compound  symmetry  case  functional  cubic forces at classical thermal displacements percent of harmonic  four phonon percent of heat carrying phonons scattering  tunnelling percent of conductivity
mariinskite (beryllium chromite)  -  at T = 300 K  r2SCAN+U  13  2  1
KNdS2  #166  at T = 300 K  r2SCAN+rVV10  21  8  2